When AuAgLa (Pnma, No. 62) is calculated with r²SCAN, the shear modulus is 12 GPa and the Young's modulus is 35 GPa. We ran r2SCAN+rVV10 on ReVO6 (P1, No. 1) and found that its shear modulus is 48 GPa.